compound, case, functional, remark, result
gas-phase reaction RuCp2 + Si(OH)3(Si(OH)3) → Ru(Si(OH)3)Cp + Si(OH)3(cyclo[CHCHCHCHCH]), "second reactant: a molecular model of an oxygen vacancy, which is an Si-Si bond; surface modeled: silica", ωB97X-D3(BJ), "the new group bends back onto the metal, which a surface may not allow", Ru-Si distance (new bond in the first product) 2.29 Å; Ru-Si Mayer bond order (new bond in the first product) 0.98; Hirshfeld charge on the Ru in the first product 0.23 e
gas-phase silylation Ru(EtCp)2 + SiH4 → Ru(EtCp)(SiH3) + EtCpH, EtCpH: 1-ethylcyclopentadiene, ωB97X-D3(BJ), -, Ru-Si distance (new bond in the first product) 2.24 Å; Ru-Si Mayer bond order (new bond in the first product) 1.09; Hirshfeld charge on the Ru in the first product 0.20 e; H-C distance (new bond in the second product) 1.11 Å; H-C Mayer bond order (new bond in the second product) 0.92
reaction RuCl₂(CO)₃(g) + SiH₄(g) → Ru(SiH₃)Cl(CO)₃(g) + HCl(g), -, ωB97X-D3(BJ), -, Ru-Si distance (new bond in the first product) 2.33 Å; Ru-Si Mayer bond order (new bond in the first product) 1.00; Hirshfeld charge on the Ru in the first product 0.23 e; H-Cl distance (new bond in the second product) 1.28 Å; H-Cl Mayer bond order (new bond in the second product) 0.99